{"compound": "clean Si0.5Ge0.5(001)-2×1", "system": "band of the umbrella of SiH3 bonded to Si (one mode per cell) at the reacting site after the step SiH4(g) → SiH3* + H* (at the two atoms of one dimer (bare Si and bare Si)), 2.5 nm² cell", "method": "r²SCAN+rVV10", "remark": "not checked against measurements; this method's intensities are noisy on Si and Ge, and weak ones by twofold or more; the product may have lower forms", "infrared intensity per cell for polarization perpendicular to the surface [km/mol]": 120}
{"compound": "amorphous Al2O3 with 7.2 OH/nm²", "system": "reaction O-H* + MoO2Br2 → O-MoO2Br* + HBr at a full inhibitor layer of aniline (bound by aniline + OH* → C6H6N* + H2O; 4.5 per nm²), less one molecule per cell,, supercell area 1.11 nm², p_gas = 10 Pa", "method": "transition-state theory on HSE06-D3(BJ)//r²SCAN+rVV10", "remark": "not checked against measurements; from a constrained structure, not a true saddle; one patch of a glass that a learned potential made; the products lie above the transition state; the slab has a lower form; with estimated vibrations", "log10(k/s⁻¹) from the adsorbed state at 400 °C": 4.3}
{"compound": "gas-phase reaction HfCp2Cl2 + SiH(OSiH3)3 → Hf(Si(OSiH3)3)CpCl2 + CpH", "system": "second reactant: a molecular model of a hydride; surface modeled: silica", "method": "transition-state theory with Eckart tunneling on PW6B95-D3(BJ)//ωB97X-D3(BJ)", "remark": "not checked against measurements", "log10 of the bimolecular rate constant in cm³/(molecule·s) at 100 °C (high-pressure limit)": -47.9, "log10 of the bimolecular rate constant in cm³/(molecule·s) at 200 °C (high-pressure limit)": -41.3, "log10 of the bimolecular rate constant in cm³/(molecule·s) at 300 °C (high-pressure limit)": -36.9, "log10 of the bimolecular rate constant in cm³/(molecule·s) at 400 °C (high-pressure limit)": -33.8}
{"compound": "Na3B20", "space_group": "Cmmm", "system": "r2SCAN structure, axes c < a < b", "method": "r²SCAN", "G/A (ballistic) across (001) [×10¹⁵ S/m²]": 0.145, "G/A (ballistic) across (100) [×10¹⁵ S/m²]": 0.271, "G/A (ballistic) across (010) [×10¹⁵ S/m²]": 0.151, "G/A (ballistic) across (110) [×10¹⁵ S/m²]": 0.260, "G/A (ballistic) across (101) [×10¹⁵ S/m²]": 0.233, "G/A (ballistic) across (011) [×10¹⁵ S/m²]": 0.151}
{"compound": "Mg-doped antipolar orthorhombic Pbca Hf0.5Zr0.5O2 with 3.12% Mg on the cation sites and 1.56% charge-compensating O vacancies on the O sites", "system": "in-plane lattice fixed to the polar phase's (001) plane at -3% biaxial strain, most stable orientation of this phase, one Zr16Hf15MgO63 special quasirandom structure", "method": "HSE06 on r²SCAN+rVV10 geometries", "remark": "not checked against measurements", "computed bandgap (counting any defect levels) [eV]": 5.48}
{"compound": "MoB", "space_group": "I41/amd", "method": "r²SCAN+rVV10//rev-vdW-DF2", "remark": "not checked against measurements", "formation enthalpy at 298 K including harmonic vibrational contributions [eV atom⁻¹]": -0.549}
{"compound": "single gas-phase pair of neutral Ge and Sr atoms", "system": "pair energy minus the sum of the isolated-atom energies, lowest state found", "method": "scalar-relativistic CCSD(T)", "remark": "not checked against measurements", "V(r = 0.9 Å) [eV]": 227.2, "V(r = 1 Å) [eV]": 149.4, "V(r = 1.1 Å) [eV]": 100.1, "V(r = 1.2 Å) [eV]": 67.51, "V(r = 1.3 Å) [eV]": 45.71, "V(r = 1.4 Å) [eV]": 31.09}
{"compound": "monoclinic hafnium dioxide", "space_group": "P2_1/c", "system": "complex formed by a H interstitial defect and a H interstitial defect, spin magnetic moments of 1 and 0 μB in charge states -1 and -2, respectively, metastable in charge state -1", "method": "HSE06", "remark": "one charge is never the lowest (negative U); it has rearranged away from the named sites; the pair isn't bound at some charges; the host also self-traps holes; such energies were too low in their lab check", "vertical optical emission energy, defect to valence band, charge -2 before capture [eV]": 1.27, "Franck-Condon photoionization energy for hole release from charge -1 [eV]": 4.82}
{"compound": "copper", "space_group": "Fm-3m", "system": "(553) slab, off-cut from (111), not reconstructed", "method": "RPBE on rescaled PBEsol geometries", "remark": "not checked against measurements", "electron work function [eV]": 4.37, "experiment": "Cu (fcc, Fm-3m): work function 4.65 eV (polycrystal, photoelectric)"}
{"compound": "an isolated pair of neutral Kr and Rb atoms", "system": "lowest electronic state found, classical scattering by the repulsive part of the potential, by centre-of-mass energy", "method": "scalar-relativistic ωB97M-V", "remark": "not checked against measurements", "σMT(E = 100 eV) [Å²]": 5.32, "σMT(E = 300 eV) [Å²]": 3.03, "σMT(E = 1000 eV) [Å²]": 1.53, "σMT(E = 3000 eV) [Å²]": 0.802}
{"compound": "aluminum nitride", "space_group": "F-43m", "system": "substitutional Fe on the Al site at the (111) intrinsic stacking fault, q = 0", "method": "r²SCAN", "remark": "not checked against measurements", "ΔE_seg (site adjacent to the fault plane, nearest position, negative = segregation favored) [eV]": 0.096, "segregation energy at the lowest-energy site near the fault (negative = bound) [eV]": -0.003, "Δγ per 1% of sites (dilute random solution estimate) [mJ/m²]": 2.9}
{"compound": "the gas-phase ion-pair formation e⁻ + SiHFClI → SiHFI⁺ + Cl⁻ + e⁻", "method": "ωB97M-V//ωB97X-D3(BJ)", "remark": "not checked against measurements", "reaction threshold energy from thermochemistry at 0 K [eV]": 8.88}
{"compound": "beta-silicon nitride", "space_group": "P6_3/m", "system": "complex formed by P incorporated on the Si sublattice and a H interstitial defect, charge -1, spin 1/2, about C1 symmetry, nucleus: N with 2 Si at 1.74 Å and 1 P at 1.76 Å, 1.76 Å from the atom with the most spin", "method": "r²SCAN on HSE06 geometries", "remark": "this charge is never the stable one; in a test radical the isotropic part was over 25% off the all-electron value", "¹⁴N isotropic hyperfine coupling constant [MHz]": 3.57, "¹⁴N anisotropic hyperfine constant b (A∥ = a + 2b) [MHz]": 2.79}
{"compound": "polar orthorhombic (Pca21) ZrO2 with Ge on 3.12% of the cation sites and uncompensated vacancies on 1.56% of the O sites", "system": "stress-free, one quasi-random Zr31GeO63 cell, single domain, axis 1 the long one and 3 along the polarization as counted from fluorite", "method": "PBEsol", "remark": "not checked against measurements", "stiffness matrix element C11 [GPa]": 345, "stiffness matrix element C22 [GPa]": 348, "stiffness matrix element C33 [GPa]": 341, "stiffness matrix element C23 [GPa]": 114, "stiffness matrix element C13 [GPa]": 102, "stiffness matrix element C12 [GPa]": 133}
{"compound": "vanadium disilicide", "space_group": "P6_222", "system": "free-standing (10-10) slab, 0.74 nm thick,, 11 atomic layers, symmetric Si termination, as-cut d12 = 0.64 Å to the subsurface Si layer, T = 300 K, I ∥ [0001]", "method": "r²SCAN", "remark": "not checked against measurements", "ballistic conductance per unit width G/W [G₀/nm]": 3.75, "specific ballistic conductance Gb/A [×10¹⁵ S/m²]": 0.392, "area-normalized ballistic conductance relative to bulk": 0.972, "conductivity relative to bulk at the same constant relaxation time": 0.516}
{"compound": "am-InGaZnO4", "system": "O atom (bonded to 3 Ga; 3.82 Å from the defect) at an O vacancy holding two H (charge +2; as one H on metal and a hydroxyl; the missing O was bonded to 2 In and 1 Zn; nearest metals In at 2.0 Å, In at 2.3 Å, Zn at 2.7 Å, Ga at 3.4 Å and Ga at 3.6 Å)", "method": "LAK on r²SCAN geometries", "remark": "such values missed their lab check; a learned potential made the glass; the structure isn't a minimum in HSE06", "oxygen-17 quadrupolar coupling C_Q [MHz]": 4.58}
{"compound": "cyclopentadiene adsorbed on W(110)", "method": "detailed balance with unit sticking on RPBE//rev-vdW-DF2", "remark": "the same calculation in rev-vdW-DF2 missed its lab check on binding energies", "log10 of the rate constant for desorption in s⁻¹ at 200 °C": 5.0, "log10 of the rate constant for desorption in s⁻¹ at 300 °C": 7.2, "log10 of the rate constant for desorption in s⁻¹ at 400 °C": 8.8}
{"compound": "(110) MgF2 surface", "system": "top Mg atom (originally bonded to 5 F) carrying 1 Br (the surface has 1 F fewer), in-plane supercell area: 1.58 nm2", "method": "r²SCAN+rVV10", "remark": "a state may be metastable", "Mg Bader charge [e]": 1.78, "outward atomic displacement of Mg [Å]": 0.04, "minimum Mg-surface bond length [Å]": 1.91, "number of surface atoms still bonded to the Mg atom": 4}
{"compound": "Pd single atom on suspended monolayer h-BN with a single V_B defect", "method": "rev-vdW-DF2 on r²SCAN+rVV10 geometries", "remark": "not checked against measurements; leaving the opening costs more", "permeation barrier across the sheet, referenced to the landing site [eV]": 1.55}
{"compound": "splitting of surface-bound NO into adsorbed nitrogen and oxygen atoms on Si-terminated NiSi2(111)", "method": "RPBE//rev-vdW-DF2", "remark": "the surface itself rearranges", "activation energy from the adsorbed reactant [eV]": 0.37}
{"compound": "clean (100) surface of TiN", "system": "F atom (bonded to N; one of 3 alike) of intact adsorbed NF3, adsorption density 0.86 nm⁻²", "method": "RPBE ΔSCF on r²SCAN+rVV10 geometries", "remark": "not checked against measurements; at best metastable, as a reacted form is lower", "F 1s XPS chemical shift referenced to F bonded to N in the free NF3 molecule after addition of the adsorbate-free surface's work function [eV]": -5.22}
{"compound": "silicon", "system": "substitutional Ru, at the chemical-potential limit giving the lowest formation energy, Δμ(Ru) = -1.7 eV, Δμ(Si) = 0 eV (elemental references)", "method": "r²SCAN with HSE06 band edges", "remark": "not checked against measurements", "ΔEf(q = 0) with the Fermi energy at the VBM [eV]": 2.64, "ΔEf(q = -1) with the Fermi energy at the VBM [eV]": 3.87, "ΔEf(q = -2) with the Fermi energy at the VBM [eV]": 5.34, "formation energy with the Fermi level at midgap [eV]": 2.64}
{"compound": "clean Ru(0001)", "system": "bis(diethylamino)silane adsorbed, supercell area 1.57 nm², p_gas = 10 Pa", "method": "transition-state theory on optB88-vdW//r²SCAN+rVV10", "remark": "not checked against measurements", "log10 of the equilibrium fractional coverage by the intact molecule at 250 °C, ignoring reactions": -1.6}
{"compound": "fluorosilicate glass (SiOF) with 7% F (modelled as Si36F8O68)", "system": "reaction Si-F + NH3 → Si-NH2 + HF of one molecule with one Si-F bond, at one 1.58 Å bond picked as typical, with the attacked Si bonded to F at 1.58, O at 1.61, O at 1.61 and O at 1.61 Å, and the leaving F to 1 Si, in the product", "method": "r²SCAN+rVV10", "remark": "the glass is a bond-switching model", "Si···N separation of the attacked centre and the guest molecule's N [Å]": 1.68}
{"compound": "titanium", "space_group": "P6_3/mmc", "system": "fully relaxed (0001)[1-100] shear deformation", "method": "r²SCAN", "remark": "in r2SCAN the structure is unstable, or nearly so, even before it's strained", "smallest titanium–titanium separation at maximum stress between atoms that were neighbours at zero strain [Å]": 2.68, "maximum Ti-Ti distance at maximum stress among pairs that are neighbors at zero strain [Å]": 3.19}
{"compound": "H at the Σ5 (210)[001] symmetric tilt grain boundary in fcc Rh", "system": "one solute atom per 0.81 nm²", "method": "PBEsol", "remark": "the same calculation in r2SCAN missed its lab check", "min E_seg vs. interstitial solute in bulk Rh (E_seg < 0: segregation favored) [eV]": -0.47}
{"compound": "heavily titanium-doped SnO2 (P42/mnm) with 3.12% tin-site substitution (8.6×10²⁰ cm⁻³)", "system": "periodically repeated neutral dopants, lattice constants fixed at the undoped r2SCAN values, no SOC", "method": "LAK on r²SCAN geometries", "remark": "the same calculation in HSE06 missed its lab check", "computed change in Eg with doping (host-like valence edge to host-like conduction edge) [eV]": 0.071}
{"compound": "interfacial Al in the Mo(110)/N-TiN(111) coincidence interface (N-terminated TiN)", "system": "substituting on the most compressed Mo site, one solute atom per 0.98 nm², matched at 14:13 surface cells, rotated by 0.8°, TiN strained by 0.2% and -2.7%", "method": "r²SCAN", "remark": "not checked against measurements; an idealized interface, with no sites tried inside the TiN", "dopant or impurity segregation energy, bulk Mo substitutional site as zero (negative if trapped) [eV]": 0.38}
{"compound": "cyclo[CCHCHCHCH](ads) → cyclo[CCCHCHCH](ads) + H(ads) over Al-terminated RuAl (100)", "method": "r²SCAN+rVV10//rev-vdW-DF2", "remark": "not checked against measurements", "reaction energy relative to isolated adsorbed species, without coadsorbate interactions [eV]": 0.02}
{"compound": "CH2C(O)CCO* + O* -> CHC(O)CCO* + OH* on Ir (211)", "method": "rev-vdW-DF2", "remark": "not checked against measurements", "reaction energy relative to isolated adsorbed species, without coadsorbate interactions [eV]": 0.18}
{"compound": "the third intermediate in the aqueous cleavage of the Si-O bond of Si(OH)F2-OSi(OH)3 (a cluster model of SiO2) by water", "system": "3 further explicit waters, in pure water, associative path; at this point: adduct", "method": "ωB97M-V/SMD//B3LYP-D4", "Wiberg bond index of the Si–O bond to the leaving group": 0.39, "intrinsic atomic orbital partial charge on the central silicon atom [e]": 1.99, "IAO atomic charge on the departing O atom [e]": -0.86}
{"compound": "gas-phase dissociation NiCp → Ni + Cp", "method": "ωB97M-V//ωB97X-D3(BJ)", "remark": "not checked against measurements", "bond dissociation energy D_0 [eV]": 2.93}